DFT results

compound  symmetry  case  functional  remark  formation energy [eV]
willemite-II silicon nitride  -  neutral Si-on-N antisite (SiN), 28-atom cell, N-rich  DFT-PBE  -  9.42
rhombohedral AlInO$_{3}$  No. 160  neutral Al-on-In antisite (AlIn), 35-atom cell, from the pure elements  DFT-PBE  -  -3.12
monoclinic ordered CdS$_{0.5}$Se$_{0.5}$  No. 8  neutral S self-interstitial (S$_{\mathrm{i}}$), 36-atom cell, from the pure elements  SCAN  doubtful: it includes the strain energy of another functional's geometry  1.13
CuAu-type In$_{0.5}$Ga$_{0.5}$As  -  neutral In-site vacancy (VIn), 32-atom cell, from the pure elements  MACE-MPA-0 (machine-learned potential)  -  1.82